Compound; Space group; Case; Method; Remark; Result; experiment
trigonal Mg3Y3PdGa2; P31m; neutral Pd on the Ga site (Pd_Ga), 27-atom simulation cell; rMS-RPBEl; -; DOS near E_F (about ±0.4 eV) 0.741 states/eV per atom; -
SrRuFeGe2; I-4m2; neutral Fe vacancy, 25-atom cell, from the pure elements; MACE-MPA-0 (machine-learned potential); -; formation energy 0.40 eV; -
orthorhombic ordered Mg0.6Zn0.4; Immm; -; GGA-PBEsol; -; volume 18.9 Å^3/atom; -
tetragonal RuSn2; I4/mcm; Au dopant on a Ru site (Au_Ru), site fraction 1/8; r²SCAN; -; "length of lattice vector a 6.447 Å; c-axis length 5.751 Å; ⟨d_NN⟩ (dopant site, 10-fold coordination) 2.896 Å; volumetric strain based on volume per atom 1.740 %"; -
cubic ordered In0.875Al0.125; Fm-3m; -; MS1; doubtful; DOS near E_F (about ±0.4 eV) 0.553 states/eV per atom; -
monoclinic HfSn3S6Se2; C2/m; neutral F in an interstitial position (F_i), 24-atom simulation cell; r²SCAN; -; "calculated widest band gap in the vicinity of the Fermi level 0.636 eV; calculated HOMO-LUMO energy gap ΔE_HL 0.000 eV"; -
orthorhombic ordered Mg0.75Cd0.25O; Cmmm; -; DD-RSH-CAM; -; "calculated widest band gap in the vicinity of the Fermi level 5.622 eV; calculated HOMO-LUMO energy gap ΔE_HL 5.622 eV"; -
tetragonal MgVPd14; P4/mmm; neutral Mg on the Pd site (Mg_Pd) (site 1 of 5), 32-atom cell, chemical potentials of the pure elements; SevenNet-0 (machine-learned potential); -; formation energy -1.87 eV; -
monoclinic Rb2BaO2; C2/m; La dopant on a Ba site (La_Ba), site fraction 1/7; r²SCAN; doubtful; "net spin magnetisation per cell 0.000 μ_B; maximum site-projected spin moment 0.002 μ_B"; -
rhombohedral Mo2C (dimolybdenum carbide); R-3m; (11-20) surface plane, film thickness 5.9 Å; r²SCAN; -; calculated bandgap 0.00 eV; bulk MoC0.5 (alloy, β, hexagonal, P63/mmc): band gap = 0 eV (a metal, no gap)
hexagonal SrMg3Ag2; P6/mmm; neutral N in an interstitial position (N_i), 36-atom simulation cell; HSE; -; DOS near E_F (about ±0.4 eV) 0.409 states/eV per atom; -
triclinic Cd2SnPbAs2Sb2; P1; -; r²SCAN; -; volume 32.4 Å^3/atom; -
trigonal YRhZn; P31m; neutral Zn on the Y site (Zn_Y), 27-atom simulation cell; HISS; -; DOS near E_F (about ±0.4 eV) 0.377 states/eV per atom; -
tetragonal Ru4Ir4Ni; I4/mmm; -; HSE; -; DOS near E_F (about ±0.2 eV) 0.639 states/eV per atom; -
tetragonal Zr2AuAg; I4/mmm; In dopant on an Au site (In_Au), site fraction 1/8; MACE-MPA-0 (machine-learned potential); -; ΔE_sub 0.33 eV; -
(100) tetragonal Nb2Pd surface; I4/mcm; film thickness 12.6 Å; LDA; doubtful: it includes the strain energy of another functional's geometry; surface energy σ 2.18 J m⁻²; -
orthorhombic CsC; Pnma; B dopant on a C site (B_C) (6-fold site), site fraction 1/16; GGA-PBEsol; doubtful: the cell isn't fully relaxed; "net spin magnetisation per cell 1 μ_B; maximum site-projected spin moment 0.169 μ_B"; -
KAcCl4; P4/mmm; neutral H interstitial, 24-atom cell; GGA-PBEsol; -; "net spin magnetisation per cell 1 μ_B; maximum site-projected spin moment 0.869 μ_B"; -
CsCOF3; P21/c; Al substituting for C, 12.5% Al; LDA; -; "net spin magnetisation per cell 1 μ_B; maximum site-projected spin moment 0.813 μ_B"; -
hexagonal PdAuO2; P63/mmc; neutral Pd on the Au site (Pd_Au), 32-atom cell, chemical potentials of the pure elements; rVV10; -; formation energy -0.29 eV; -
(100) tetragonal RbNa2TaSe4 surface; I-42m; film thickness 7.5 Å; HSE; -; calculated bandgap 3.08 eV; -
ordered SnS1.5Se0.5; -; Sb dopant on a Se site (Sb_Se) in a sheet, site fraction 1/6; r²SCAN; doubtful; EA 5.78 eV; -
cubic Ba2ScFeO6; Fm-3m; neutral O self-interstitial (O_i), 40-atom simulation cell; r²SCAN; not the ground state; "calculated widest band gap in the vicinity of the Fermi level 0.703 eV; calculated HOMO-LUMO energy gap ΔE_HL 0.703 eV"; -
orthorhombic Ga2Al3PAs4; Imm2; -; GGA-PBEsol; -; volume 22.3 Å^3/atom; -
cubic SrPd4Ag; F-43m; -; r²SCAN; -; DOS near E_F (about ±0.4 eV) 0.569 states/eV per atom; -
GdCrO4; I41/amd; -; HSE; doubtful; calculated bandgap 1.25 eV; -
monoclinic PdNb2TeSe5; Cm; -; HSE; -; calculated bandgap 0.00 eV; -
orthorhombic VNbO4; Pmma; -; r²SCAN; -; maximum site-projected spin moment 1.399 μ_B; -
Mg2SiO4; Cmc21; Pd substituting for Mg (4-fold site), 1 in 12; GGA-PBEsol; -; ΔE_sub 5.69 eV; -
(100) orthorhombic SrCuCo2F8 surface; Cmmm; film thickness 10.2 Å; GGA-PBEsol; -; maximum site-projected spin moment 2.719 μ_B; -
rhombohedral ordered Hf0.5Ti0.5N; R-3m; neutral Ti on the Hf site (Ti_Hf), 28-atom simulation cell; r²SCAN; -; "avg. 1NN radial relaxation around the defect (+ outward, − inward) -0.014 Å; largest host-atom relaxation distance 0.062 Å"; -
(10-10) trigonal SrMgAu2Ga2 surface; P-3m1; film thickness 3.9 Å; LDA; doubtful; DOS near E_F (about ±0.2 eV) 0.559 states/eV per atom; -